Computed values

DFT-PBEsol gives lutetium indium gallium nitride (Lu4InGaN2) (P-6m2) an E_form of -1.2 eV atom⁻¹.
DFT-PBEsol gives the Mg-Ti-Au-Ga compound Mg2TiAu2Ga2 (R-3m) an E_form of -0.4 eV atom⁻¹.
HSE06+D3 gives CIN (R3m) a computed bandgap of 5.8 eV.
DFT-r2SCAN gives the Au-Al compound Au6Al (R-3) (at 10 GPa) a lattice constant a of 11.75 Å, a unit cell dimension c of 2.865 Å, a mass per unit volume of 17.59 g cm⁻³, a mean nearest-neighbor separation of 2.595 Å, a shortest center-to-vertex distance in the Au coordination polyhedron of 2.595 Å and a longest Au–neighbour distance in the first coordination sphere of 2.926 Å.
mBEEF predicts that lanthanum copper zinc silicide (LaCuZn2Si) (Imm2) (on the lattice of LaAuZn2Si) has an electronic DOS in a window of about ±0.2 eV centered on the Fermi energy of 0.375 states/eV per atom.
MEAM (force field) predicts that the Cr-Ni compound CrNi3 (Pmmm) (+0.5% biaxial strain in the (001) plane) has a V/N of 11 Å³/atom.
DFT-PBEsol predicts that magnesium manganese iron nitride (MgMnFe2N) (P4/mmm) has a V/N of 11 Å³/atom.
DFT-PBEsol gives rhodium germanide (Rh5Ge) (C2/m) (at 9 GPa) an electronic DOS in a window of about ±0.2 eV centered on the Fermi energy of 1.092 states/eV per atom.
PET-OMat-S (machine-learned potential) predicts that the Fe-Pt-Pd-Ni compound Fe2PtPd3Ni2 (Pmmm) has a minimum optical phonon frequency ω_min at the Γ point (imaginary modes negative) of 86.20 1/cm.
LAK gives LiCa2AgCl6 (R3) a median photon energy of the optical transitions of 9.909 eV.
DFT-r2SCAN gives iron cobalt germanide (Fe2CoGe) (F-43m) (+2% biaxial strain in the (110) plane) a computed bandgap of 0.0 eV.
DFT-r2SCAN gives the Ti-Mo compound TiMo15 (Pm-3m) (remark: doubtful) an electronic DOS in a window of about ±0.4 eV centered on the Fermi energy of 0.498 states/eV per atom.
HISS+SOC gives the Y-Pd-Al compound YPdAl5 (P4/mmm) (remark: without LO-TO splitting) a highest Γ-point phonon frequency of 350 1/cm.
DFT-PBEsol predicts that TiRu3 (I4/mmm) (on the lattice of TiAl3) has a bulk modulus B of 151 GPa.
DFT-r2SCAN predicts that the Ti-Ru-Al compound TiRu2Al (P4/mmm) has an E_form of -0.8 eV atom⁻¹.
EV93 gives CmO2 (Fm-3m) (-1.5% biaxial strain in the (111) plane) (remark: doubtful) an electronic DOS in a window of about ±0.2 eV centered on the Fermi energy of 0.654 states/eV per atom, a mean Fermi speed of 1.944 10⁵ m/s and a spin polarisation near the Fermi level of 100 %.